Computed values

orthorhombic vanadium monoxide (space group Pmmn, no. 59)
functional: harmonic phonons in HSE06 (as a correction to r²SCAN's, with PBEsol+U's Born charges)
one-dimensional root-mean-square displacement of vanadium at 298 K (HSE06): 0.059 angstrom
HSE06 V-projected mean phonon frequency: 260 cm⁻¹